Calculated properties

## cubic ordered In0.25Al0.75As [P-43m], point defect Pd_Al, ordered alloy
r²SCAN with HSE06 band edges results
remark: less sure for a partly filled d or f shell; may be too deep
trap level E_t − E_v (+/0): 0.51 eV
trap depth E_c − E_t (+/0): 1.64 eV
trap level E_t − E_v (0/−): 0.92 eV
trap depth E_c − E_t (0/−): 1.23 eV

## cubic Ge [Fd-3m], Co_Ge at the perfect screw dislocation, Burgers vector 1/2⟨110⟩, line along ⟨110⟩, core structure: glide set, reconstructed with a double period, one defect per 16.1 Å of line
DFT (r2SCAN) results
Co nearest-neighbour distance at the dislocation core (q = -1): 2.34 Å
Loewdin partial charge of the cobalt atom at the dislocation core, for overall defect charge -1: 0.68 e
local magnetic moment of Co at the dislocation core, charge state -1 (Hirshfeld partitioning): 1.66 μB
distance of the lowest-energy site from the dislocation core centre, charge state -1: 2.9 Å
percentage excess in Voronoi volume, in the pristine core, at its preferred site in charge state -1: 5.4 %

## interfacial Cr in the Cu(111)/N-TaN(0001) coincidence interface (N-terminated TaN, WC structure type), areal solute density 1/0.66 nm⁻², commensurate 4:3 surface cells, θ = 30°, ε(TaN) = -0.6%, -0.6%
DFT (r2SCAN) results
remark: this method missed its lab check; an idealized interface, with no sites tried inside the TaN; the two sides sheared, so it depends on the coverage; the fracture surfaces are metastable
Rice-Wang strengthening energy per solute atom (positive = strengthening, negative = embrittling), solute remaining on the TaN surface: -0.91 eV
segregation-induced change in W_sep per unit area (solute staying on the TaN fracture surface): -0.22 J/m^2

## baddeleyite (ZrO2), nearest-neighbor Hf_Zr–Ti_Zr pair, charge -1, spin 1/2, about C1 symmetry, nucleus: Zr with 7 O at 2.06 to 2.29 Å, 3.43 Å from the atom with the most spin
hybrid DFT (HSE06) results
remark: hardly checked against measurements for such a metal; the isotropic part is numerically unsure by about 3 MHz; the isotropic part lacks core polarization
⁹¹Zr isotropic hyperfine coupling constant: -4.22 MHz

## bare Ru(0001), band of the antisymmetric N-C stretch of CH3 bonded to N (mixed with the rock of CH3 bonded to N; one mode per cell) at the reacting site before the step NMe2* → MeN=CH2* + H* (earlier: NMe2 is adsorbed alone), 1.0 nm² cell
r²SCAN+rVV10 results
average bond length for the stretching mode: 1.464 Å
Cartesian interatomic force constant along the bond: 18.3 eV/Å²
share of the assigned vibration in the band: 62 %

## amorphous Ga2O3, O atom (bonded to 3 Ga; 3.08 Å from the defect) at interstitial H (charge -1; as a hydroxyl; nearest metals Ga at 2.3 Å, Ga at 2.3 Å, Ga at 2.4 Å, Ga at 2.5 Å and Ga at 2.9 Å)
LAK on r²SCAN geometries results
remark: such values missed their lab check; a learned potential made the glass; metals trap two of the electrons; includes a lasting rearrangement of the glass
¹⁷O C_Q: 5.32 MHz

## non-crystalline HfO2 layer over a non-crystalline In2O3 underlayer, In vacancy with added 3 H (charge 0; 3.4 Å into the amorphous In2O3 from the interface; nearest its centre are H at 0.6 Å, O at 1.4 Å and H at 1.8 Å) in a stack
PBEsol on HSE06 geometries results
remark: atoms' shifts narrowly missed their lab check; one small model of the interface; includes a wider rearrangement of the stack
initial-state contribution to the defect-induced Hf 4f binding-energy shift of an atom 2.9 Å from the defect's center: -0.25 eV
initial-state contribution to the defect-induced O 1s binding-energy shift of an atom 2.9 Å from the defect's center: -0.22 eV
initial-state contribution to the defect-induced In 3d binding-energy shift of an atom 2.9 Å from the defect's center: 0.23 eV
defect-induced initial-state In 3d binding-energy shift for one atom 3.8 Å from the defect center (3rd highest value among 3 site types at that distance): -0.02 eV
initial-state In 3d binding-energy shift caused by the defect, mean over 2 atoms 3.8 Å from the defect's centre, the 2nd highest in value of 3 sorts there: 0.17 eV
initial-state In 3d BE shift due to the defect for the atom with the highest of 3 distinct values 3.8 Å from its center: 0.31 eV

## dissociation of adsorbed CH3OH into adsorbed CH2OH and H on Ir(211) with 1.6 preadsorbed Cp ligands per nm², slab cell with a surface area of 1.82 nm²
harmonic transition-state theory on RPBE//rev-vdW-DF2 results
log10(k_f/s⁻¹) at 200 °C: 8.5
log10(k_f/s⁻¹) at 300 °C: 9.2
log10(k_f/s⁻¹) at 400 °C: 9.8
log10 of the reverse reaction rate per site in s⁻¹ at unit coverages and 300 °C: 3.4
log10(s_r) at 300 °C, with s_r the reactive sticking coefficient without blocking by the layer: -7.1

## otherwise clean InP(110), reaction H* + H* → H2(g) (recombinative desorption) at two bonded surface atoms (In-H and P-H), 1.47 nm² cell
r²SCAN+rVV10 results
ΔE_ZPE of activation: -0.09 eV
zero-point energy correction to the reaction energy to the separated products: -0.11 eV

## gas-phase reaction Pd(Me-amd)2 → Pd(Me-amd) + Me-amd, Me-amd: N,N'-dimethylacetamidinato
a collision-limit estimate on CCSD(T)//PBE0-D3(BJ) results
remark: not checked against measurements; the program warned about an electronic state
log10 of the upper limit to the high-pressure-limit rate constant (s⁻¹) at 200 °C: -17.7
log10 of the upper limit to the high-pressure-limit rate constant (s⁻¹) at 300 °C: -10.8
log10 of the upper limit to the high-pressure-limit rate constant (s⁻¹) at 400 °C: -6.0

## Cp ligand loss from Al(CH3CH(CH2)CH3)2(Cp)* to give Al(CH3CH(CH2)CH3)2* and adsorbed Cp on the Al/Ru-terminated (110) surface of RuAl
r²SCAN+rVV10//rev-vdW-DF2 results
remark: the same calculation in rev-vdW-DF2 missed its lab check; the slab's lower magnetic state isn't used
transition-state level on the energy profile, with the gas-phase reactant as zero: -3.41 eV

## non-crystalline In-Ga oxide of metal composition In:Ga = 1:1, In atom (with a share of the trapped electrons; neighbours O at 2.15, 2.18, 2.23 and 2.27 Å; nearest metal In at 2.77 Å; 3.96 Å from the defect) at interstitial H (charge -1; as a hydroxyl; nearest metals Ga at 2.4 Å, In at 2.5 Å, In at 2.6 Å, Ga at 2.6 Å and Ga at 2.8 Å)
LAK ΔSCF on r²SCAN geometries results
remark: not checked against measurements; a learned potential made the glass; it may ionize in a larger cell; metals trap two of the electrons, and in HSE06 such forms are almost never as stable as charge +1; includes a lasting rearrangement of the glass; without the cell's charged background, about 0.2 eV higher per unit of positive charge
In 3d binding energy relative to the average for indium in the defect-free film: -0.57 eV

## elementary step *SiHC(CH3)(NCH3)2 → *SiC(CH3)(NCH3)2 + *H on the Ni/Si-terminated (010) facet of NiSi in the cell setting with b < a < c
harmonic transition-state theory on r²SCAN+rVV10//rev-vdW-DF2 results
remark: the same calculation in rev-vdW-DF2 missed its lab check on barriers; the surface itself rearranges; a pose that displaces a surface atom is lower
log10 of the reverse reaction rate per site in s⁻¹ at unit coverages and 300 °C: 8.2

## monoclinic InGaZnO4 [P2/m], point defect V_O, Ga and Zn ordered in rows, charge +1, spin 1/2, on the O site with 3 In and 1 Zn at a mean 2.12 Å, about Cs symmetry, nucleus: In with 5 O at 2.12 to 2.20 Å, with the most spin
hybrid DFT (HSE06) results
remark: this charge is never the stable one; the isotropic part lacks core polarization
isotropic part of the ¹¹⁵In hyperfine interaction: 1045 MHz
axial hyperfine parameter b for indium-115 (with A∥ = a + 2b): 30.8 MHz

## the aqueous oxidation of the Ge-Si bond of GeH2(OH)-SiH3 (a cluster model of SiGe) by H2O2 with HCl, 3 further explicit waters, etchant at 1 mol/L, its parts already together, multistep oxidation
ωB97M-V/SMD//B3LYP-D4 results
remark: this method missed its lab check; ωB97M-V's barriers for Ge and SiGe are far above those from measured etch rates
Gibbs energy of activation at 25 °C taken as the largest increase from the reactants or any preceding minimum: 87.2 kJ mol⁻¹
per-bond log10 TST rate (rate in s⁻¹) for 1 M preassociated etchant at T = 25 °C: -2.5

## α-quartz SiO2 [P3221], Zr on Si's site next to interstitial O, charge +1, spin 1/2, about C1 symmetry, nucleus: Si with 4 O at 1.60 to 1.63 Å, 4.16 Å from the atom with the most spin
hybrid DFT (HSE06) results
Voronoi spin population of the atom: 0.000 electrons

## GaN, nearest-neighbor F_N–S_N pair, total magnetic moment 0 μB for q = +3 and 1 μB for q = +2, metastable configuration at q = +3
HISS results
remark: one charge is never the lowest (negative U); the pair isn't bound at some charges; such values missed their lab check
Franck–Condon energy E_FC in final charge state +3, from the ground-state geometry of initial charge state +2: 1.62 eV

## Si, nearest-neighbor Au_Si–Cr_i pair, charge 0, spin 3/2, about C3v symmetry, nucleus: Si with 4 Si at 2.36 to 2.42 Å and 1 Cr at 2.75 Å, 2.75 Å from the atom with the most spin, mean of 3 alike
DD-PBE0 on HSE06 geometries results
remark: may be spin-contaminated; sensitive to the k-mesh
Voronoi spin population of the atom: 0.045 electrons

## single H atom adsorbed on V(110)
r²SCAN+rVV10 results
remark: not checked against measurements; the slab's magnetism may be an artefact
adatom adsorption energy, E_ads = E(slab+atom) − E(slab) − E(atom): -3.377 eV

## WC [P-6m2], randomly placed F atoms on C sites, 2.9 per 100 lattice sites, or 6% of the C sites
DFT (PBEsol) results
RMS atomic displacement from lattice sites: 0.04 Å
ε₁,max over all cells, relative to the perfect crystal at equal volume, ±2 points: 0.3 %

## ordered Hf0.5Zr0.5O2 [Pc], point defect Y_Hf, polar orthorhombic phase, Hf and Zr in alternate (001) planes, charge 0, spin 1/2, about C1 symmetry, nucleus: Hf with 7 O at 2.02 to 2.22 Å, 2.21 Å from the atom with the most spin
hybrid DFT (HSE06) results
remark: a lower, rearranged state exists; the defect's images may have set the spin's place; the isotropic part lacks core polarization
¹⁷⁷Hf Fermi contact hyperfine interaction: -21.8 MHz
dipolar ¹⁷⁷Hf hyperfine coupling constant T (A∥ = a_iso + 2T): -0.79 MHz

## amorphous In-Ga oxide (In:Ga = 2:1), In atom (bonded to 5 O and 1 H; to 5 O without the defect; 1.88 Å from the defect) at an O vacancy holding two H (charge 0; as two H on metals; the missing O was bonded to 1 In and 2 Ga; nearest metals Ga at 2.0 Å, Ga at 2.1 Å, In at 2.4 Å, In at 2.9 Å and Ga at 3.6 Å)
DFT (r2SCAN) results
remark: not checked against measurements; a learned potential made the glass; with the core hole its sign may differ
initial-state In 1s core-level binding energy shift relative to the In average in the defect-free film: 0.32 eV
initial-state In 1s core-level binding energy shift relative to the same atom in the defect-free structure: -0.12 eV

## hydroxylated m-HfO2(-111) with 2.3 terminal OH, 2.3 bridging OH and 2.3 H2O per nm², O atom (bonded to Ru, and to Hf of the surface) of intact adsorbed RuO4, adsorption density 0.76 nm⁻²
PBEsol ΔSCF on r²SCAN+rVV10 geometries results
remark: its lab check passed, but had no case like this; a bond of the surface opens; less sure, as electrons probably drifted into a level that the hole pulls down
O 1s binding energy (referenced to the vacuum level of the adsorbate-free surface, calibrated to one measured line): 535.32 eV
O 1s binding energy shift relative to the substrate peak: 0.44 eV

## wet-etch cleavage of the B–N linkage in B(NH2)2–NHB(NH2)2 by F⁻ in aqueous solution, a cluster model for boron nitride, plus 3 explicit H2O, etchant conc. 1 M, proceeding associatively
PBE0-D3(BJ)/SMD//B3LYP-D4 results
remark: this method missed its lab check
Gibbs energy of activation at 25 °C taken as the largest increase from the reactants or any preceding minimum: 118.4 kJ mol⁻¹
base-10 logarithm of the per-bond Eyring rate in s⁻¹ at 25 °C and an etchant concentration of 1 mol L⁻¹: -7.9

## CH3NCHCCH2 on θ-CuAl2(101), Al/Cu termination
optB88-vdW//rev-vdW-DF2 results
remark: the same calculation in rev-vdW-DF2 missed its lab check
formation energy relative to CH4(g), NH3(g) and H2(g): 3.75 eV

## gas-phase ligand-exchange intermediate (reactants WH(O)2Cl + BH3, products WH2(O)2 + BH2Cl), spin multiplicity 1, containing both the breaking and the forming bonds
PBE0-D3(BJ)//ωB97X-D3(BJ) results
remark: not checked against measurements
H(298 K) − ΣH(free reactants, 298 K): -87.3 kJ mol⁻¹

## AlN, point defect Fe_i, q = +3, spin 1/2, defects at 1×10²⁶ m⁻³, phonon-electron scattering omitted, mean over crystal directions
r²SCAN + T-matrix and Boltzmann transport results
remark: this method missed its lab check on dopants that give free carriers; the defect's scattering is probably a little low; leaves out scattering by the defect's spin or reorientation
lattice thermal conductivity (LTC) at T = 200 K: 231 W m⁻¹ K⁻¹
lattice thermal conductivity (LTC) at T = 400 K: 118 W m⁻¹ K⁻¹
lattice thermal conductivity (LTC) at T = 600 K: 83.6 W m⁻¹ K⁻¹

## Zn2SnO4 (P4122) with W on 12.5% of the Sn sites (1.5×10²¹ cm⁻³), periodic array of neutral dopants, at the undoped r2SCAN lattice, no spin-orbit coupling
DFT (r2SCAN) results
remark: not checked against measurements; one dopant per cell can't show mixed charge states; dopant states pin the Fermi level, so the carrier count is an estimate
no. of mobile electrons per dopant atom: 0.20

## Mn substituting for Si at the (211) twin boundary in C11b MoSi2, areal solute density 1/0.85 nm⁻²
DFT (r2SCAN) results
remark: not checked against measurements
E_seg at the most stable segregation site, relative to a substitutional site in bulk MoSi2 (negative if bound): -1.44 eV

## Si3N4/GaN system (polar GaN orientations), N atom (bonded to 4 Ga at 1.91 to 2.00 Å; 2.4 Å from the defect's centre; 3.2 Å into the GaN from the interface at the N face (000-1) of GaN) at interstitial H (charge -1; 4.6 Å into the GaN from the interface at the N face (000-1) of GaN) in a stack
r²SCAN ΔSCF on HSE06 geometries results
remark: atoms' shifts narrowly missed their lab check; one small model of the interface
N 1s core-level shift relative to the same atom in the defect-free structure: -0.86 eV

## adsorbed SiCl4 on the silicon-terminated (110) surface of Mo3Si already bearing 3.7 PF3 per square nanometer, slab cell with a surface area of 1.35 nm²
optB88-vdW//rev-vdW-DF2 results
remark: the same calculation in rev-vdW-DF2 missed its lab check on clean surfaces
adsorbate binding energy (negative = attractive): -0.71 eV
change in adsorption energy relative to the clean surface (positive = weaker binding): -0.17 eV

## P on Si's site near the interface of SiO2 on Si(001) (model 3), 3.4 Å on the silicon side of interface no. 1
HISS results
remark: one site in one model; shallow levels aren't counted
q(E_F = E_VBM), Si: 1 e
stable charge state at the Si CBM: 0.00 e